Calculated properties

optB88-vdW//r²SCAN+rVV10 run on Mo(cht)(CO)₃-dosed a-Ta₂O₅, 4.7 OH/nm², i.e. Mo(cht)(CO)₃ → Mo(cht)(CO)₂* + CO, reaction Mo(cht)(CO)2* + H2 → Mo(cht)(CO)(H2)* + CO, 1.27 nm² cell (remark: not checked against measurements; one patch of a glass that a learned potential made; the slab has a lower form) finished: reaction energy to the adsorbed products, relative to the separated reactants = 1.02 eV, ΔE, separated reactants → separated products = 1.51 eV, desorption energy of the gaseous by-product = 0.49 eV
optB88-vdW//r²SCAN+rVV10 run on clean Ru(0001), reaction Al(iBu)3 → Al(iBu)2* + iBu* (Al(iBu)3 = triisobutylaluminium) at a full inhibitor layer of aniline (bound by aniline → C6H6N* + ½ H2; 1.9 per nm²), 1.57 nm² cell (remark: not checked against measurements) finished: reaction energy to the adsorbed products, relative to the separated reactants = -0.99 eV
optB88-vdW//r²SCAN+rVV10 run on wz-CoO(0001) with 5.7 bridging OH nm⁻², as a model of the native oxide on cobalt, reaction RuCpEt(CO)2 → Ru(C5H5)Et(CO)* + CO (RuCpEt(CO)2 = dicarbonyl(cyclopentadienyl)(ethyl)ruthenium), 1.40 nm² cell (remark: not checked against measurements; this method nearly closes the oxide's gap) finished: reaction energy to the adsorbed products, relative to the separated reactants = 0.08 eV
rev-vdW-DF2//r²SCAN+rVV10 run on clean C54-TiSi₂(001) surface, reaction MoCl5 → MoCl4* + Cl* at a full inhibitor layer of ethanol (bound by EtOH → C2H5O* + H*; 5.1 per nm²), 1.57 nm² cell (remark: not checked against measurements; the inhibitors move aside, over an unknown barrier; the slab has a lower form) finished: reaction energy to the adsorbed products, relative to the separated reactants = -1.74 eV
optB88-vdW//r²SCAN+rVV10 run on bare noncrystalline HfO₂, reaction [C4H9S]* + Hf(NMe2)4 → NMe2* + [C4H9S]Hf(NMe2)3 (Hf(NMe2)4 = tetrakis(dimethylamido)hafnium) at a full inhibitor layer of butanethiol (bound by BuSH → C4H9S* + H*; 0.8 per nm²), 1.19 nm² cell (remark: not checked against measurements; one patch of a glass that a learned potential made) finished: ΔE, separated reactants → separated products = 0.24 eV
rev-vdW-DF2//r²SCAN+rVV10 run on clean W(110), reaction WF6 → WF5* + F* at a full inhibitor layer of acetylacetone (enol) (bound by Hacac → C5H7O2* + ½ H2; 2.7 per nm²), 1.48 nm² cell (remark: not checked against measurements; the inhibitors move aside, over an unknown barrier) finished: reaction energy to the adsorbed products, relative to the separated reactants = 0.88 eV
RPBE//r²SCAN+rVV10 run on clean Co(0001), reaction Si(nPr)(OMe)3 → C6H15O3Si* + H* (by C-H scission; Si(nPr)(OMe)3 = trimethoxy(propyl)silane), 1.47 nm² cell (remark: not checked against measurements) finished: ΔE, separated reactants → adsorbed products, annealed surface = 1.17 eV
ωB97M-V//r²SCAN+rVV10 run on amorphous Si₃N₄ with surface densities of 4.3 NH₂ and 4.3 NH per nm², reaction [C2H4S2]H* + Ru(EtCp)2 → [C2H4S2]Ru(EtCp)* + EtCpH (Ru(EtCp)2 = bis(ethylcyclopentadienyl)ruthenium) at a full inhibitor layer of 1,2-ethanedithiol (bound by ethanedithiol + NH2* → C2H5S2* + NH3; 3.4 per nm²), less one molecule per cell,, 1.16 nm² cell (remark: not checked against measurements; its edge-sharing tetrahedra may be unusually reactive; one patch of a glass that a learned potential made; the reference layer relaxed to a lower form; the slab has a lower form) finished: reaction energy to the adsorbed products, relative to the separated reactants = -0.09 eV, ΔE, separated reactants → separated products = 1.99 eV
optB88-vdW//r²SCAN+rVV10 run on a-WO₃ surface (4.1 OH nm⁻²) representing the native oxide of tungsten, reaction Mo(cht)(CO)3 → Mo(cht)(CO)2* + CO (Mo(cht)(CO)3 = tricarbonyl(cycloheptatriene)molybdenum), 1.46 nm² cell (remark: not checked against measurements; one patch of a glass that a learned potential made; the path was followed in a higher electronic state) finished: reaction energy to the adsorbed products, relative to the separated reactants = 0.39 eV
optB88-vdW//r²SCAN+rVV10 run on a-SiO₂ with an OH site density of 4.1 sites/nm², reaction O-[C10H23Si]* + HfCl4 → O-HfCl3* + [C10H23Si]Cl at a full inhibitor layer of (dimethylamino)dimethyl(octyl)silane (bound by SiMe2(nOct)(NMe2) + H* → SiC10H23* + C2H7N; 2.8 per nm²), less one molecule per cell,, 1.45 nm² cell (remark: not checked against measurements; one patch of a glass that a learned potential made; the reference layer relaxed to a lower form; the slab has a lower form) finished: reaction energy to the adsorbed products, relative to the separated reactants = -0.11 eV
optB88-vdW//r²SCAN+rVV10 run on clean Pt(111), reaction Hf(NMe2)4 → C8H23HfN4* + H* (by C-H scission; Hf(NMe2)4 = tetrakis(dimethylamido)hafnium) at a full inhibitor layer of acetic acid (bound by AcOH → C2H3O2* + ½ H2; 7.2 per nm²), less one molecule per cell,, 1.67 nm² cell (remark: not checked against measurements; a product has no bond to the surface, and might desorb) finished: reaction energy to the adsorbed products, relative to the separated reactants = -0.15 eV
optB88-vdW//r²SCAN+rVV10 run on hydroxylated wurtzite ZnO(0001), with 5.6 bridging OH per nm², reaction [C6H6N]* + HfCl4 → Cl* + [C6H6N]HfCl3 at a full inhibitor layer of aniline (bound by aniline + OH* → C6H6N* + H2O; 4.9 per nm²), less one molecule per cell,, 1.44 nm² cell (remark: not checked against measurements; the polar slab has an unscreened field) finished: ΔE, separated reactants → separated products = 0.62 eV